Computed values

Task: estimate the r²SCAN result for the ruthenium metal (0001) surface (film thickness 8.5 Å).
Answer: density of states within about 0.2 eV of the Fermi level 1.164 states/eV per atom

Q: What does r²SCAN give for the (11-20) surface of NiAs-type NiTe (space group P63/mmc) (9.9 Å film)?
A: The work function is 4.68 eV.

Q: What does rev-vdW-DF2 give for β-moly disilicide (space group No. 180) (remark: doubtful: the gap is so narrow that the bands may be crossed or inverted)?
A: The calculated band gap is 0.05 eV.

Task: estimate the GGA-PBEsol result for a (11-20) film of Ga2AsSb (about 8 Å thick ({110} on the underlying cubic axes), with P for the outermost As).
Answer: ionization energy 4.82 eV

Task: estimate the GGA-PBEsol result for the neutral point defect Va_Se in a sheet of GeSb2SeTe3 (28 atoms per supercell) (remark: doubtful).
Answer: ionization energy 4.25 eV

Task: estimate the PET-OMat-S (machine-learned potential) result for CdZnNbVO7 (space group P1).
Answer: elastic Debye temperature 330.8 K

Task: estimate the HSE06@PBE result for an ultrathin sheet of HfZrS4 (space group No. 12) (1 ML).
Answer: calculated smallest direct gap 2.099 eV

Task: estimate the GGA-PBE result for the neutral point defect Ge_Si (site 2 of 2) in GeSi2N4 (space group No. 9) (28-atom supercell, referenced to the pure elements) (remark: doubtful: it includes the strain energy of another functional's geometry).
Answer: defect formation energy 2.57 eV

Task: estimate the HSE06@PBE result for the aluminium nitride (110) surface (space group No. 216) (film thickness 9.3 Å).
Answer: calculated band gap 3.92 eV
When bulk AlN (zincblende, F-43m) is measured, the band gap is 5.34 eV.

Task: estimate the GGA-PBEsol result for Ti4Si3Ge (space group No. 69).
Answer: density of states within about 0.4 eV of the Fermi level 0.606 states/eV per atom

Task: estimate the HSE06@PBE result for an ultrathin sheet of 2H-molybdenum(IV) telluride (space group No. 194) (3L).
Answer: ionization energy 4.86 eV
In experiments on MoTe2 (P63/mmc), the ionisation energy is 4.9 eV ((0001) face, photoemission).

Task: estimate the GGA-PBE result for the (010) surface of In2AuSb3 (space group Imm2) (20.9 Å film) (remark: doubtful: it includes the strain energy of another functional's geometry).
Answer: surface energy 0.36 J/m2

Task: estimate the rev-vdW-DF2 result for the neutral point defect Va_Se in B1 lead(II) selenide (32 atoms per supercell).
Answer: mean outward shift of the defect site's first shell of neighbours -0.085 Å and largest shift of a host atom 0.085 Å

Task: estimate the GGA-PBE result for a sheet of Sn2Si2S4Te3Se (remark: doubtful).
Answer: work function 4.69 eV

Task: estimate the GGA-PBEsol result for the neutral point defect Ag_Al (next to 2 Ag and 10 Al) in AgAl6 (space group No. 12) (28 atoms per supercell).
Answer: density of states within about 0.4 eV of the Fermi level 0.411 states/eV per atom

Task: estimate the GGA-PBEsol result for Te substituting for Sb (4-fold site) in β-SbO2 (space group C2/c) (1 in 12).
Answer: lattice constant a 12.16 Å, lattice constant b 4.902 Å, lattice constant c 5.417 Å, mean distance from the doped site to its 4 nearest neighbours 2.038 Å and change in volume per atom 1.525 %